When the Ge-H bond cleavage of cluster GeH$_2$(SiH$_3$)-H (SiGe model) by F⁻(aq) with NH$_4$⁺(aq) (3 additional explicit water molecules, 1 M preassociated etchant, direct pathway without adduct formation) is calculated with DLPNO-CCSD(T)/CBS//B3LYP-D4 plus ωB97M-V/SMD solvation (remark: this method missed its lab check; the change with temperature is unreliable; ωB97M-V's barriers for Ge and SiGe are far above those from measured etch rates), the log10 of the Eyring rate constant per bond (s⁻¹) at 80 °C and 1 M preassociated etchant is -11.5.
When the aqueous oxidation of the Si-Si bond of Si(SiH3)3-SiH3 (a cluster model of silicon) by H2O2 with NH3 (3 further explicit waters, etchant at 1 mol/L, its parts already together, multistep oxidation) is calculated with PBE0-D3(BJ)/SMD//B3LYP-D4 (remark: this method missed its lab check; the change with temperature is unreliable), the log10 of the Eyring rate constant per bond (s⁻¹) at 80 °C and 1 M preassociated etchant is 1.2.
We ran r²SCAN-D4/SMD//B3LYP-D4 on the aqueous cleavage of the Si-Si bond of SiHF2-SiH3 (a cluster model of silicon) by HF2⁻ with NH4⁺ (3 further explicit waters, etchant at 1 mol/L, its parts already together, associative path) (remark: this method missed its lab check; the change with temperature is unreliable) and found that its log10 of the Eyring rate constant per bond (s⁻¹) at 80 °C and 1 M preassociated etchant is 2.9.
When the oxidation of Si(SiH$_3$)(SnH$_3$)(OH)-SiH$_3$ (a cluster analogue of SiGeSn) at its Si-Si linkage by H$_2$O$_2$ in aqueous media (stepwise oxidative pathway, 1 M etchant, 3 added explicit waters) is calculated with r²SCAN-D4/SMD//B3LYP-D4 (remark: this method missed its lab check; the change with temperature is unreliable), the base-10 logarithm of the per-bond Eyring rate in s⁻¹ at 80 °C and an etchant concentration of 1 mol L⁻¹ is 2.5.